We ran r2SCAN+U on ZnWO3 in Fddd and found that its rigidity modulus is 54 GPa and its Young's modulus E is 147 GPa.
We ran r2SCAN+rVV10 on In2RuMoSe6 in P1 and found that its calculated min. direct gap is 0.64 eV.
We ran DFT (r2SCAN) on Cs3Ag3Bi2 in Cmcm and found that its volume per atom is 40 Å³ per atom.
When HfTiFe3Ga in R3m is calculated with DFT (r2SCAN), the magnetic moment is 0.7 μB per atom.